According to DFT-LDA, Sc<sub>2</sub>Ge<sub>2</sub>Se<sub>5</sub> (P-3m1, No. 164) has an electron effective mass of 0.23 electron masses. At the DFT-LDA level, Al<sub>4</sub>GaP<sub>5</sub> (Imm2, No. 44) (-0.5% uniaxial strain parallel to [010]) (remark: doubtful) shows an electron effective mass of 0.32 electron masses. At the TASK level, Ge2SbS2I3 (Cmcm) shows an electron effective mass of 0.26 electron masses. At the GGA-PBEsol level, wurtzite magnesium telluride (ε<sub>biax</sub> = -3% in the (10-10) plane) shows an electron effective mass of 0.17 electron masses. According to PBEsol+D3(BJ), magnesium monoxide (Fm-3m, No. 225) (-3% uniaxial strain parallel to [111]) has an electron effective mass of 0.35 electron masses. According to PBE+U, GaYO<sub>3</sub> (R3c, No. 161) has an electron effective mass of 0.44 electron masses. At the GGA-PBEsol level, Al<sub>2</sub>BiLuO<sub>6</sub> (R3, No. 146) (ε<sub>biax</sub> = +2.4% in the (0001) plane) shows an electron effective mass of 0.43 electron masses. According to GGA-PBE, SbPbBiO<sub>6</sub> (P312, No. 149) has an electron effective mass of 0.44 electron masses. At the PBE+D3(BJ) level, In2SeS (P3m1) shows an electron effective mass of 0.11 electron masses. At the GGA-PBEsol level, GaAl<sub>2</sub>InPAs<sub>3</sub> (Pm, No. 6) (+1.5% biaxial (001) strain at constant perpendicular cell length) shows an electron effective mass of 0.07 electron masses. At the WC level, 14H-carborundum (P3m1, No. 156) shows an electron effective mass of 0.44 electron masses. Measurements on SiC (α, wurtzite, P63mc) find an electron mass of 0.6 m_e. At the DFT-LDA level, molybdenum sulfoselenide (C2/m, No. 12) (ε<sub>biax</sub> = +2% in the (100) plane) shows an electron effective mass of 0.64 electron masses.